First-principles data

| formula | space group | theory | result | experiment |
|---|---|---|---|---|
| MnRhTe | F-43m | DFT (r2SCAN) | ρ 8.20 g/cc; energy above the convex hull of competing phases 31 meV atom⁻¹; crystal binding energy relative to isolated atoms 4.10 eV/atom; Fermi-level density of states 0.43 per eV per atom | - |
| Mg₂TiO₄ | P2/c | DFT (r2SCAN) | ρ 3.55 g/cc; energy above the convex hull of competing phases 15 meV atom⁻¹; crystal binding energy relative to isolated atoms 5.93 eV/atom | Mg2TiO4 (Fd-3m): density 3.53 g/cm³ (298 K) |
| LiAlO₂ | I4̄2d | DFT (r2SCAN) | ρ 2.72 g/cc; energy above the convex hull of competing phases 30 meV atom⁻¹; crystal binding energy relative to isolated atoms 5.65 eV/atom | LiAlO2 (γ, P41212): density 2.56 g/cm³ (theoretical density) |
| AgCuZnSnO4 | I-4 | r²SCAN+rVV10 | ρ 6.38 g/cc; energy above the convex hull of competing phases 315 meV atom⁻¹; crystal binding energy relative to isolated atoms 4.02 eV/atom; Fermi-level density of states 0.29 per eV per atom | - |
| ScVO4 | P-1 | r²SCAN+rVV10 | ρ 4.14 g/cc; energy above the convex hull of competing phases 32 meV atom⁻¹; crystal binding energy relative to isolated atoms 6.56 eV/atom | ScVO4 (I41/amd): density 3600 kg/m³ |
| YNiGa | Pnma | DFT (r2SCAN) | ρ 6.75 g/cc; energy above the convex hull of competing phases -27 meV atom⁻¹; crystal binding energy relative to isolated atoms 4.53 eV/atom; Fermi-level density of states 0.60 per eV per atom | - |
| Ni2ZnGe | Fm-3m | OFR2 | ρ 9.08 g/cc; Fermi-level density of states 0.46 per eV per atom | - |
| HgAs₂O₆ | P3̄1m | r²SCAN+D4 | ρ 7.23 g/cc; energy above the convex hull of competing phases -68 meV atom⁻¹ | - |
| Ni₄₃Au₁₄Al₂ | P3̄ | DFT (r2SCAN) | ρ 12.09 g/cc; energy above the convex hull of competing phases 75 meV atom⁻¹; crystal binding energy relative to isolated atoms 4.31 eV/atom; Fermi-level density of states 0.89 per eV per atom | - |
| Ni₁₁CuSn₂Te₂Se₂ | P4mm | DFT (r2SCAN) | ρ 8.51 g/cc; crystal binding energy relative to isolated atoms 4.11 eV/atom; Fermi-level density of states 0.522 per eV per atom | - |
| Co4(HPO2Cl)(H2PO2)3Cl4·4H2O | P1 | r²SCAN+U+rVV10 | ρ 2.47 g/cc; energy above the convex hull of competing phases 39 meV atom⁻¹ | - |
| ScMn₂Co₂Ni₂SnSb₂ | I4̄m2 | DFT (r2SCAN) | ρ 7.76 g/cc; energy above the convex hull of competing phases 100 meV atom⁻¹; crystal binding energy relative to isolated atoms 4.12 eV/atom; Fermi-level density of states 0.32 per eV per atom | - |
| CsSc₄FeOsTe₂ | P4/mmm | DFT (r2SCAN) | ρ 5.59 g/cc; energy above the convex hull of competing phases 43 meV atom⁻¹; crystal binding energy relative to isolated atoms 4.59 eV/atom | - |
| Ru₄Si₃ | Pnma | DFT (r2SCAN) | ρ 9.13 g/cc; energy above the convex hull of competing phases 11 meV atom⁻¹; crystal binding energy relative to isolated atoms 6.15 eV/atom; Fermi-level density of states 0.39 per eV per atom | - |
| NiPt2B | Pnma | DFT (r2SCAN) | ρ 15.97 g/cc; energy above the convex hull of competing phases 81 meV atom⁻¹; crystal binding energy relative to isolated atoms 5.72 eV/atom; Fermi-level density of states 0.58 per eV per atom | - |
| Au₂In₃Sn | Pn3̄m | DFT (r2SCAN) | ρ 9.87 g/cc; energy above the convex hull of competing phases 5 meV atom⁻¹; crystal binding energy relative to isolated atoms 3.14 eV/atom; Fermi-level density of states 0.29 per eV per atom | - |
| Ba8Hf3Sb4O24 | Pm-3m | DFT (r2SCAN) | ρ 7.35 g/cc; energy above the convex hull of competing phases 6 meV atom⁻¹; crystal binding energy relative to isolated atoms 5.78 eV/atom | - |
| PbGaF₇ | Imma | r²SCAN+rVV10 | ρ 5.02 g/cc; energy above the convex hull of competing phases 56 meV atom⁻¹; crystal binding energy relative to isolated atoms 3.79 eV/atom | - |
| Ca₂Be₃SnAs₄ | R3̄m | r²SCAN+rVV10 | ρ 4.44 g/cc; energy above the convex hull of competing phases 19 meV atom⁻¹; crystal binding energy relative to isolated atoms 3.89 eV/atom | - |
| NaMgAl₆Te₁₀ | P1 | r²SCAN+rVV10 | ρ 4.29 g/cc; energy above the convex hull of competing phases 31 meV atom⁻¹; crystal binding energy relative to isolated atoms 3.43 eV/atom | - |
| Ru₂Ga₂Ge | I4mm | DFT (r2SCAN) | ρ 9.89 g/cc; crystal binding energy relative to isolated atoms 4.74 eV/atom; Fermi-level density of states 0.197 per eV per atom | - |
| Ba₈ScHf₃Ta₄O₂₄ | P3m1 | DFT (r2SCAN) | ρ 7.96 g/cc; energy above the convex hull of competing phases 55 meV atom⁻¹; crystal binding energy relative to isolated atoms 6.87 eV/atom | - |
| RbMoO₃ | Pm3̄m | r²SCAN+rVV10 | ρ 6.16 g/cc; crystal binding energy relative to isolated atoms 5.27 eV/atom; Fermi-level density of states 0.22 per eV per atom | - |
| Ag₂AuF | R3m | DFT (r2SCAN) | ρ 11.30 g/cc; Fermi-level density of states 0.163 per eV per atom | - |